## hexagonal SrCuSb in P6₃/mmc
r2SCAN meta-GGA results
remark: doubtful
density of electronic states g(E) within roughly 0.4 eV on either side of the Fermi level: 0.088 states/eV per atom

## hexagonal Ti₅Si₃, germanium on the silicon site, x_Ge = 16.7%
PW91 results
density of electronic states g(E) within roughly 0.4 eV on either side of the Fermi level: 0.724 states/eV per atom

## cubic Sc₄Ir₇Si₆ in Im-3m, aluminum on the silicon site, 1 out of 12
DFT (PBE) results
density of electronic states g(E) within roughly 0.4 eV on either side of the Fermi level: 0.449 states/eV per atom

## tetragonal NiZnAl₄ in I422, cadmium on the zinc site, 1 out of 4
DFT (PBEsol) results
density of electronic states g(E) within roughly 0.4 eV on either side of the Fermi level: 0.379 states/eV per atom